Computed values

ferroelectric o-phase (Pca21) HfO2 (001) layer between two grounded Mo (110) contacts, 8 cation planes thick, bcc Mo strained to fit the film, abrupt single-domain model, polarization counted from cubic fluorite, with 1/2 O added and 1/2 H added for each outermost cation at its top interface, polarized toward the top interface
functional: RPBE on r²SCAN+rVV10 geometries
remark: not checked against measurements
out-of-plane E-field in the film (negative if depolarizing): -0.6 MV/cm

short-circuited TiN(111)/HfO2(001)/TiN(111) capacitor with a polar Pca2_1 film and Ti-terminated electrodes, 8 cation planes thick, rock-salt TiN strained to fit the film, abrupt single-domain model, polarization counted from cubic fluorite, with 1/2 O removed for each outermost cation at its top interface, polarized away from the top interface
functional: TASK on r²SCAN+rVV10 geometries
remark: not checked against measurements
out-of-plane E-field in the film (negative if depolarizing): -0.2 MV/cm

a shorted capacitor of polar (Pca21) Hf0.5Zr0.5O2 (001) between Ni(110) electrodes, 8 cation planes thick, ordered alloy, fcc Ni strained to fit the film, abrupt single-domain model, polarization counted from cubic fluorite
functional: PBEsol on r²SCAN+rVV10 geometries
remark: not checked against measurements
out-of-plane E-field in the film (negative if depolarizing): 5.0 MV/cm

short-circuited RuO2(100)/Hf0.5Zr0.5O2(001)/RuO2(100) capacitor with a polar Pca2_1 film and O-terminated electrodes, 8 cation planes thick, ordered alloy, rutile RuO2 strained to fit the film, abrupt single-domain model, polarization counted from cubic fluorite, with 1 O added for each outermost cation at its top interface, polarized away from the top interface
functional: RPBE on r²SCAN+rVV10 geometries
remark: not checked against measurements; sensitive to spin
out-of-plane E-field in the film (negative if depolarizing): -9.4 MV/cm